Calculated properties

At the HSE06+D3(BJ) level, CuGaSe2 in Pm (under 0.5 GPa pressure) (remark: doubtful) shows a theoretical minimum direct band gap of 0.892 eV. As measured, CuGaSe2 (chalcopyrite, I-42d) at ambient pressure has a band gap of 1.68 eV.

At the DFT (LDA) level, Y2InSi in Amm2 (remark: doubtful) shows an average electron speed at the Fermi level of 3.342 10⁵ m/s.